Ce4BiN2Te (P4mm); GGA-PBE; volume 25.2 Å³ per atom